DFT results

The (0001) surface of GaP (R-3m) (19.3 Å film) was studied in GGA-PBE, where its average nearest-neighbor distance equals 2.325 Å, its film thickness t from the outermost nuclear positions equals 16.93 Å and its minimum interatomic distance equals 2.227 Å.

Within GGA-PBEsol, a (010)-oriented surface of NiPdCoFe3 (Cm) (3.6 Å thin film) is found to have an average nearest-neighbor distance of 2.385 Å, a film thickness t from the outermost nuclear positions of 2.222 Å and a minimum interatomic distance of 2.321 Å.

A (11-20)-oriented surface of ordered In0.5Ga0.5Te (R-3m) (6.4 Å thin film) was studied in r²SCAN, where its average nearest-neighbor distance equals 2.812 Å, its film thickness t from the outermost nuclear positions equals 5.405 Å and its minimum interatomic distance equals 2.530 Å.

Within GGA-PBE, a (11-20)-oriented surface of zinc silicon nitride (ZnSiN2) (P3m1) (10.7 Å thin film) is found to have an average nearest-neighbor distance of 1.775 Å, a film thickness t from the outermost nuclear positions of 9.872 Å and a minimum interatomic distance of 1.642 Å.

The (10-10) surface of hexagonal LiZnSb (P63mc) (7.7 Å film) was studied in GGA-PBE, where its average nearest-neighbor distance equals 2.609 Å, its film thickness t from the outermost nuclear positions equals 6.730 Å and its minimum interatomic distance equals 2.519 Å.

Within GGA-PBEsol, the (11-20) surface of VMoN2 (P-6m2) (6.9 Å film) is found to have an average nearest-neighbor distance of 2.007 Å, a film thickness t from the outermost nuclear positions of 5.545 Å and a minimum interatomic distance of 1.898 Å.

Within LDA, a (100)-oriented surface of rutile vanadium dioxide (P4_2/mnm) (6.8 Å thin film) is found to have an average nearest-neighbor distance of 1.800 Å, a film thickness t from the outermost nuclear positions of 6.476 Å and a minimum interatomic distance of 1.755 Å.

A (001)-oriented surface of monoclinic strontium chromate (6.9 Å thin film) was studied in GGA-PBEsol (remark: doubtful), where its average nearest-neighbor distance equals 1.786 Å, its film thickness t from the outermost nuclear positions equals 6.493 Å and its minimum interatomic distance equals 1.612 Å.

Within GGA-PBEsol, a (010)-oriented surface of NbHf2TiC4 (C2/m) (7.9 Å thin film) is found to have an average nearest-neighbor distance of 2.146 Å, a film thickness t from the outermost nuclear positions of 6.308 Å and a minimum interatomic distance of 2.045 Å.

A (0001)-oriented surface of hexagonal sodium bismuthide (P6_3/mmc) (9.6 Å thin film) was studied in GGA-PBEsol, where its average nearest-neighbor distance equals 3.144 Å, its film thickness t from the outermost nuclear positions equals 7.753 Å and its minimum interatomic distance equals 3.129 Å.

A (110)-oriented surface of WGeSi (I4mm) (13.9 Å thin film) was studied in GGA-PBE, where its average nearest-neighbor distance equals 2.581 Å, its film thickness t from the outermost nuclear positions equals 12.03 Å and its minimum interatomic distance equals 2.497 Å.

Within GGA-PBE, a (010)-oriented surface of NiRuSi2 (Pmn2_1) (5.5 Å thin film) is found to have an average nearest-neighbor distance of 2.331 Å, a film thickness t from the outermost nuclear positions of 4.514 Å and a minimum interatomic distance of 2.306 Å.

A (110)-oriented surface of Ni2WTi (P4/mmm) (7.5 Å thin film) was studied in GGA-PBEsol, where its average nearest-neighbor distance equals 2.513 Å, its film thickness t from the outermost nuclear positions equals 5.968 Å and its minimum interatomic distance equals 2.456 Å.

Within GGA-PBE, a (100)-oriented surface of NbSiAs (P4/nmm) (3.5 Å thin film) is found to have an average nearest-neighbor distance of 2.521 Å, a film thickness t from the outermost nuclear positions of 1.695 Å and a minimum interatomic distance of 2.441 Å.

Within GGA-PBE, a (11-20)-oriented surface of ordered PbTe0.5S0.5 (R-3m) (8.9 Å thin film) is found to have an average nearest-neighbor distance of 2.842 Å, a film thickness t from the outermost nuclear positions of 7.149 Å and a minimum interatomic distance of 2.750 Å.

Within GGA-PBEsol, the (010) surface of Ta3Nb2C5 (Immm) (6.7 Å film) is found to have an average nearest-neighbor distance of 2.150 Å, a film thickness t from the outermost nuclear positions of 4.625 Å and a minimum interatomic distance of 2.071 Å.

A (001)-oriented surface of B20 nickel monosilicide (6.7 Å thin film) was studied in GGA-PBEsol, where its average nearest-neighbor distance equals 2.299 Å, its film thickness t from the outermost nuclear positions equals 5.302 Å and its minimum interatomic distance equals 2.268 Å.

A (010)-oriented surface of MoHf (Cmmm) (14.7 Å thin film) was studied in GGA-PBE, where its average nearest-neighbor distance equals 2.775 Å, its film thickness t from the outermost nuclear positions equals 12.68 Å and its minimum interatomic distance equals 2.699 Å.

Within LDA, a (110)-oriented surface of MgLaSi (I4_1md) (7.7 Å thin film) is found to have an average nearest-neighbor distance of 2.701 Å, a film thickness t from the outermost nuclear positions of 5.818 Å and a minimum interatomic distance of 2.513 Å.

The (100) surface of CdHg4Te5 (I-4m2) (7.1 Å film) was studied in GGA-PBE, where its average nearest-neighbor distance equals 2.828 Å, its film thickness t from the outermost nuclear positions equals 5.112 Å and its minimum interatomic distance equals 2.814 Å.

A (100)-oriented surface of CuPt (C2/m) (10.6 Å thin film) was studied in r²SCAN, where its average nearest-neighbor distance equals 2.563 Å, its film thickness t from the outermost nuclear positions equals 9.189 Å and its minimum interatomic distance equals 2.523 Å.

A (0001)-oriented surface of hcp hafnium (12.6 Å thin film) was studied in GGA-PBE, where its average nearest-neighbor distance equals 3.033 Å, its film thickness t from the outermost nuclear positions equals 9.882 Å and its minimum interatomic distance equals 2.998 Å.

Within GGA-PBE, a (100)-oriented surface of D023-Ga3Zr (6.0 Å thin film) is found to have an average nearest-neighbor distance of 2.740 Å, a film thickness t from the outermost nuclear positions of 4.505 Å and a minimum interatomic distance of 2.660 Å.

A (100)-oriented surface of PtCoGeSi (Pmn2_1) (3.5 Å thin film) was studied in GGA-PBEsol, where its average nearest-neighbor distance equals 2.313 Å, its film thickness t from the outermost nuclear positions equals 2.894 Å and its minimum interatomic distance equals 2.260 Å.

A (11-20)-oriented surface of NbHfN2 (P-6m2) (6.1 Å thin film) was studied in GGA-PBE, where its average nearest-neighbor distance equals 2.099 Å, its film thickness t from the outermost nuclear positions equals 4.500 Å and its minimum interatomic distance equals 2.009 Å.

A (110)-oriented surface of NiCoGeSi (Pmc2_1) (8.4 Å thin film) was studied in GGA-PBEsol, where its average nearest-neighbor distance equals 2.250 Å, its film thickness t from the outermost nuclear positions equals 7.288 Å and its minimum interatomic distance equals 2.209 Å.

Within PBE+D3(BJ), a nanosheet of ordered In0.5Ga0.5S (P-3m1) (4 monolayers) is found to have an average nearest-neighbor distance of 2.446 Å, a thickness excluding van der Waals radii of 28.69 Å and a mean spacing of neighbouring layers of 7.953 Å.

A (110)-oriented surface of ordered PbS0.8Te0.2 (I4/m) (6.7 Å thin film) was studied in GGA-PBEsol, where its average nearest-neighbor distance equals 2.736 Å, its film thickness t from the outermost nuclear positions equals 5.120 Å and its minimum interatomic distance equals 2.681 Å.

Within rVV10, a sheet of TiSTe (P3m1) (4 layers) is found to have an average nearest-neighbor distance of 2.559 Å, a thickness excluding van der Waals radii of 22.10 Å and a mean spacing of neighbouring layers of 6.325 Å.

Within GGA-PBE, a (001)-oriented surface of cesium tetrabromoaluminate (CsAlBr4) (Pnma) (15.4 Å thin film) is found to have an average nearest-neighbor distance of 2.585 Å, a film thickness t from the outermost nuclear positions of 14.56 Å and a minimum interatomic distance of 2.306 Å.

A nanosheet of BiSb3Te6 (Pm) (2 monolayers) was studied in PBE+D3(BJ), where its average nearest-neighbor distance equals 3.024 Å, its thickness excluding van der Waals radii equals 17.46 Å and its mean spacing of neighbouring layers equals 10.02 Å.

Within PBE+D3(BJ), a nanosheet of MoWS2Se2 (Cm) (3 monolayers) is found to have an average nearest-neighbor distance of 2.443 Å, a thickness excluding van der Waals radii of 15.90 Å and a mean spacing of neighbouring layers of 6.256 Å.